TASK gives interstitial H near the interface of amorphous Al2O3 on amorphous InGa3Zn2O8 (1.3 Å into the amorphous InGa3Zn2O8 from interface 2, bonded to 1 O at charge +1, bonded to 1 Ga + 1 In at charge -1) (remark: one site in one model; one charge is only metastable; the glass itself may hold the carrier; not converged with the cell's size; its depth differs with its charge; the same calculation in HSE06 missed its lab check) a transition level above valence band of amorphous InGa3Zn2O8 (+1/-1) of 2.93 eV.

TASK gives N on O's site with added H near the interface of amorphous HfO2 on amorphous InGa3Zn2O8 (6.4 Å into the amorphous InGa3Zn2O8 from interface 1) (remark: one site in one model; the passivant doesn't stay bonded at the defect; includes a wider rearrangement of the stack; its depth differs with its charge; the same calculation in HSE06 missed its lab check) a transition level above valence band of amorphous InGa3Zn2O8 (+2/0) of 0.03 eV.